{"compound": "MnAsO4·H2O", "space_group": "C2/c", "method": "r2SCAN+U", "isochoric specific heat at 298 K [J/(g K)]": 0.645}
{"compound": "orthorhombic BaCr2S4", "space_group": "Pmmn", "method": "r2SCAN and HSE06", "electronic permittivity": 6.24, "ionic permittivity": 4.70, "refractive index": 2.50, "birefringence": 0.363, "reflectance below the gap": 0.184, "electronic polarisability [Å³ per formula unit]": 24.2}
{"compound": "Bi2OSe2", "space_group": "Cmc21", "method": "r2SCAN+rVV10 and r2SCAN", "largest longitudinal e [C/m²]": 1.52, "largest longitudinal d [pC/N]": 42.7, "largest shear d [pC/N]": 53.8, "size of hydrostatic d [pC/N]": 18.6, "largest longitudinal g [mV m/N]": 134, "largest thickness coupling k2 [%]": 10.2}
{"compound": "diamond (carbon)", "system": "at 300 K", "method": "r2SCAN meta-GGA", "cubic forces at classical thermal displacements percent of harmonic": 6, "four phonon percent of heat carrying phonons scattering": 1, "tunnelling percent of conductivity": 0.00}